| crystal | symmetry | method | result |
|---|---|---|---|
| KLuTe2 | R-3m | r2SCAN+rVV10 | enthalpy of formation -1.6 eV/atom |
| ordered AgAlTe1.5Se0.5 | C2 | an optimally tuned hybrid (PBE-based, with a spin-orbit correction) | calculated E_g,dir − E_g,fund (OT hybrid functional) 0.00 eV |